rev-vdW-DF2 gives atomic Cl adsorbed on Si-terminated C54-TiSi2(111) precovered with 10.3 CH3 per nm² (1.36 nm² cell) (remark: the surface itself rearranges; the layer rearranges into a higher form than its reference, and a lower one may exist; an adsorbed state may be short-lived; the layer has a lower arrangement that the search missed; may include a further rebuilding of the surface) a minimum bond length from adsorbed-species chlorine to surface silicon of 2.25 Å.